Simulation summary

PBE0-D3(BJ) gives the gas-phase reaction Sn(hmds)2 + H2O → Sn(hmds)(OH) + SiMe3(NHSiMe3) (hmds: bis(trimethylsilyl)amido) (remark: not checked against measurements) a reaction enthalpy at 298 K of -23.9 kJ/mol and a reaction entropy at 298 K and 1 bar of 76 J/(mol K). DFT-LDA predicts that a perovskite superlattice with SrTiO3 and CaTiO3 layered parallel to the (111) plane (1 and 1 cation planes in turn, stress-free, space group Pmn21, pseudocubic axes a ≤ b ≤ c, single domain at 0 K and fixed strain) (remark: the same calculation in r2SCAN+rVV10 missed its lab check; functionals disagree over twofold along one direction; the cell is polar, so this may be a frozen ferroelectric's response; omits the quantum motion that keeps real SrTiO3 non-polar) has a mean static permittivity of 195, a static permittivity normal to the layers of 166, a static permittivity along a of 240, a static permittivity along b of 172 and a static permittivity along c of 172. ωB97M-V//PBE0-D3(BJ) predicts that the gas-phase reaction Rh(OAc)3 + NH3 → Rh(NH2)(OAc)2 + AcOH (remark: not checked against measurements) has a reaction enthalpy at 298 K of 107.1 kJ/mol, a Gibbs energy of reaction at 298 K and 1 bar of 96 kJ/mol, a Gibbs energy of reaction at 500 K and 1 bar of 87 kJ/mol and a Gibbs energy of reaction at 700 K and 1 bar of 78 kJ/mol. ωB97M-V/SMD//B3LYP-D4 predicts that the first transition state in the aqueous cleavage of the Si-C bond of Si(CH2SiH3)2F-CH2SiH3 (a cluster model of SiC or SiCO) by water (3 further explicit waters, in pure water, associative path; at this point: Si-O forms) has a Si-C Wiberg bond order (bond to the leaving group) of 0.74, an intrinsic atomic orbital charge on the central Si of 1.59 e, an intrinsic atomic orbital charge on the leaving C of -1.09 e and a Si-O Wiberg bond order (forming bond) of 0.37. harmonic transition-state theory on optB88-vdW//rev-vdW-DF2 gives the reaction CH2NH* → CH2N* + H* on W(110) (remark: the same calculation in rev-vdW-DF2 missed its lab check on barriers) a log10 of the forward rate constant in s⁻¹ (200 °C) of 3.9, a log10 of the forward rate constant in s⁻¹ (300 °C) of 5.5, a log10 of the forward rate constant in s⁻¹ (400 °C) of 6.7, a log10 of the backward rate constant in s⁻¹ (300 °C, per site at unit coverages) of -1.0 and a log10 of the reaction probability per collision from the gas (300 °C) of 0.0. r²SCAN predicts that an O atom (bonded to 1 In, 1 Ga and 1 Zn; to 1 In and 2 Ga without the defect; 3.98 Å from the defect) at an O vacancy (charge +2; the missing O was bonded to 1 Ga and 2 Zn; nearest metals Zn at 2.2 Å, Ga at 2.5 Å, Zn at 2.8 Å, Ga at 3.1 Å and Ga at 3.5 Å) in amorphous InGaZnO4 (remark: such values missed their lab check; a learned potential made the glass) has a quadrupole coupling C_Q of ¹⁷O of 5.10 MHz and a field-gradient asymmetry η of 0.57. GGA-PBEsol predicts that a substitutional Co atom in Rh (Fm-3m, #225) (remark: this method missed its lab check) has a change in formation energy at a hydrostatic volume change of -1.5% of -71 meV, a change in formation energy at a hydrostatic volume change of +1.5% of 64 meV, a change in formation energy at -2% biaxial strain in the (111) plane of -164 meV, a change in formation energy at +2% biaxial strain in the (111) plane of 106 meV, a change in formation energy at -1% strain under uniaxial stress along [100] of -20 meV and a change in formation energy at +1% strain under uniaxial stress along [100] of 15 meV. PBEsol ΔSCF on r²SCAN+rVV10 geometries predicts that a surface O atom (bonded to 2 Hf; level with the adsorbate-free surface's top heavy atom) beside intact adsorbed pyridine on bare monoclinic HfO2(001) (coverage 0.95 per nm²) (remark: its lab check passed, but had no case like this; the surface is metastable, as it has a lower form; a bond of the surface opens) has a core-level O 1s binding energy (from the vacuum level of the adsorbate-free surface, calibrated to one measured line) of 535.10 eV and a core-level O 1s binding-energy shift (relative to the substrate's own line) of -1.08 eV. transition-state theory on optB88-vdW//r²SCAN+rVV10 predicts that the reaction Ta(NMe2)5 → C10H29N5Ta* + H* (by C-H scission; Ta(NMe2)5 = pentakis(dimethylamido)tantalum) on pristine Co(0001) (surface cell area 0.84 nm², p = 10 Pa) (remark: r2SCAN+rVV10 missed its lab check on sticking probabilities; crowded by its periodic images) has a Arrhenius activation energy of the reaction from the adsorbed state (250 °C) of 0.39 eV, a log10 of the rate constant of the reaction from the adsorbed state in s⁻¹ (250 °C) of 8.8, a log10 of the reverse rate constant in s⁻¹ (250 °C) of 8.5 and a log10 of the reaction probability per collision (250 °C) of 0.0. ωB97M-V/C-PCM//B3LYP-D4 gives Ga–N bond cleavage in GaCl2(H2O)-NH2 (a cluster model of GaN) by HF in aqueous solution (3 additional explicit H₂O, etchant at 1 mol L⁻¹, path starting with binding of the new group at the metal center) (remark: this method missed its lab check; the metal has fewer neighbors than in many solids, so may react far more easily than its film; the metal may hold too few waters; ωB97M-V's barriers on metals are below measured ones) a Gibbs energy barrier at 25 °C (largest rise from the reactants or any minimum reached first) of 48.5 kJ/mol and a log10 of the Eyring rate per bond in s⁻¹ (25 °C, 1 mol/L of etchant) of 4.3. TASK gives D8m Mo5Si3 (remark: not checked against measurements) a Fermi surface area summed over both spins of 19.0 Å⁻², a mean Fermi velocity of 4.10 ×10⁵ m/s and a density of states at the Fermi level of 0.450 states/(eV atom). transition-state theory on HSE06-D3(BJ)//r²SCAN+rVV10 gives the reaction H* + H* → H2(g) (recombinative desorption) at two neighbouring top atoms (Sc-H and Ga-H) on H-covered GaN(0001) (H on three top atoms in four, 1.05 nm² cell) (remark: r2SCAN+rVV10 missed its lab check on barriers) a log10 of the rate constant of crossing the barrier in s⁻¹ (700 °C) of 7.0, a log10 of the rate constant of crossing the barrier in s⁻¹ (900 °C) of 8.0 and a log10 of the rate constant of crossing the barrier in s⁻¹ (1100 °C) of 8.8. r²SCAN gives an O atom (bonded to 3 In and 1 Zn; 2.61 Å from the defect) at an O vacancy (charge +2; the missing O was bonded to 2 In and 2 Zn; nearest metals Zn at 2.0 Å, Zn at 2.4 Å, In at 2.4 Å, In at 2.7 Å and Zn at 3.0 Å) in amorphous In-Ga-Zn oxide (In:Ga:Zn = 5:1:6) (remark: not checked against measurements; a learned potential made the glass; without the cell's charged background, about 0.2 eV higher per unit of positive charge; with the core hole its sign may differ) an initial-state O 1s binding-energy shift (relative to its element's mean in the defect-free film) of 0.42 eV and an initial-state O 1s binding-energy shift (relative to the same atom without the defect) of 0.41 eV. LAK + Boltzmann transport with a constant mean free path gives Laves phase CsBi2 (Fd-3m) (r2SCAN structure) (remark: the same calculation in r2SCAN missed its lab check; without dispersion, so weakly bound layers or chains may lie too far apart) an apparent carrier density from the size of the mean Hall coefficient at 295 K of 14.1 ×10²² cm⁻³ and a Hall mobility at 295 K per nm of mean free path of 0.292 cm²/(V s). ωB97M-V//ωB97X-D3(BJ) gives gaseous Fe(CO)3(NCMe) (name: (acetonitrile)tricarbonyliron) (remark: not checked against measurements; spin-contaminated) a vertical electron affinity of 0.17 eV. r²SCAN+rVV10 gives hydroxylated monoclinic ZrO2(-111), with 4.5 bridging OH per nm², after replacing 0.8 OH per nm² by F (1.33 nm² cell) a mean Bader charge (added F bonded to 1 Zr) of -0.75 e and a mean F-Zr bond length (added F bonded to 1 Zr) of 1.977 Å. r²SCAN predicts that Sn on Y's site in orthorhombic YF3 (Pnma) has a Bader charge of the Sn atom (defect charge +1) of 2.87 e, a Bader charge of the Sn atom (defect charge -1) of 1.71 e, a Bader charge of the Sn atom (defect charge -2) of 1.06 e and a Bader charge of the Sn atom (defect charge -3) of 0.65 e. r²SCAN+rVV10 gives the reaction Hf(NMe2)4 → C8H23HfN4* + H* (by C-H scission; Hf(NMe2)4 = tetrakis(dimethylamido)hafnium) at a full inhibitor layer of aniline (bound by aniline → C6H6N* + H*; 4.5 per nm²) on clean C54-TiSi2(001) (in-plane cell area 1.57 nm²) (remark: not checked against measurements; a higher saddle may lie on the way; the inhibitors move aside, over an unknown barrier; the slab has a lower form) a transition-state energy (relative to the separated reactants) of 2.12 eV, an activation barrier (from the adsorbed state) of 2.76 eV and a shift of the transition-state energy by the inhibitor (inhibited less uninhibited surface, each at its best site) of 4.58 eV. RPBE + transition-state theory with r²SCAN vibrations gives Al4Ca (I4/mmm) (0.2 at.% excess Ca) (remark: the same calculation in r2SCAN missed its lab check on diffusion in compounds; a lower path may exist) a Arrhenius activation energy at 300 °C of the net-transport (not tracer) diffusivity of Ca (in the basal plane) of 1.25 eV, a log10 of the net-transport (not tracer) diffusivity of Ca in cm²/s at 100 °C (in the basal plane) of -21.0, a log10 of the net-transport (not tracer) diffusivity of Ca in cm²/s at 300 °C (in the basal plane) of -15.0 and a log10 of the net-transport (not tracer) diffusivity of Ca in cm²/s at 400 °C (in the basal plane) of -13.4. PBEsol on rescaled r²SCAN geometries gives a free-standing 0.72 nm thick (100) film of NiAl (Pm-3m) (5 atomic layers, both faces Al-terminated, with 6.1 O atoms/nm² adsorbed in an ordered layer on the top face) (remark: this method missed its lab check on elements' work functions) a work function (mean of the top and bottom faces) of 4.70 eV. r²SCAN-D4//ωB97X-D3(BJ) gives the F-loss channel forming RuF(NH2)⁻ in DEA to gaseous RuF2(NH2) (remark: not checked against measurements; a ground state's spin is unsure) a thermochemical threshold energy at 0 K of 2.65 eV. RPBE on rescaled r²SCAN geometries gives a free-standing 1.48 nm thick (110) film of IrAl (Pm-3m) (7 atomic layers, 300 K, current along [001]) (remark: not checked against measurements) a ballistic conductance per width (Fermi level shifted by -0.2 eV) of 12.4 G₀/nm, a ballistic conductance per width (Fermi level shifted by -0.1 eV) of 11.8 G₀/nm, a ballistic conductance per width (Fermi level shifted by +0.1 eV) of 10.3 G₀/nm and a ballistic conductance per width (Fermi level shifted by +0.2 eV) of 9.22 G₀/nm. GGA-PBEsol gives P/Mo(110) (single adatom) (remark: the same calculation in r2SCAN+rVV10 missed its lab check on barriers) a hopping diffusion barrier in the easiest direction of 0.845 eV. ωB97X-D3(BJ) predicts that TiCl4 + SiHCl3 → Ti(SiCl3)Cl3 + HCl (silylation, gas phase) has a Ti-Si distance (new bond in the first product) of 2.50 Å, a Ti-Si Mayer bond order (new bond in the first product) of 0.92, a Hirshfeld charge on the Ti in the first product of 0.35 e, a H-Cl distance (new bond in the second product) of 1.28 Å and a H-Cl Mayer bond order (new bond in the second product) of 0.99.